Calculated properties

aqueous [CrO3(C2H4O2)], tetrahedral, singlet, ligand bound by 1 carboxyl O, protonated at carboxyl O; ligand, in any protonation state: acetate; B3LYP-D4/C-PCM with no outer waters; O-H bond length of the most positive H: 0.990 Å; zero-point energy: 190.6 kJ/mol; coordination number of Cr: 4
[Ru(C₂H₄NO₂)₂(OH)(H₂O)]⁰(aq), octahedral, doublet, ligand bound by 2 amine N and 2 carboxyl O; ligand, in any protonation state: glycinate; B3LYP-D4/C-PCM with no outer waters; O-H bond length of the most positive H: 0.972 Å; zero-point energy: 476.8 kJ/mol; coordination number of Ru: 6
[TeOF₃(OH)]²⁻ anion in water, five-coordinate square pyramid, singlet state; B3LYP-D4/C-PCM with no outer waters; O-H bond length of the most positive H: 0.973 Å; zero-point energy: 48.7 kJ/mol; coordination number of Te: 5